Formula & Symmetry & System & Functional & Remark & Result \\
\hline
trigonal Mg$_3$Cd$_3$Se$_4$Te$_2$ & P3m1, no. 156 & Sb$_{\mathrm{Te}}$ defect (next to 4 Cd), substituted fraction x = 1/8 & HSE06 & doubtful: it includes the strain energy of another functional's geometry & substitutional energy 1.79 eV \\
4Hc-TaSe$_2$ & P6$_3$mc, no. 186 & Te$_{\mathrm{Se}}$ defect (site 2 of 4), substituted fraction x = 1/24 & rVV10 & - & electronic DOS in a window of about ±0.4 eV centered on the Fermi energy 0.694 states/eV per atom \\